We ran r2SCAN on the (001) facet of orthorhombic Ca2Rh5B4 in Fmmm (terminated by half a layer of Rh, with Ca beneath) and found that its out-of-plane displacement of outer rhodium atoms (positive away from the slab centre) is -0.10 Å.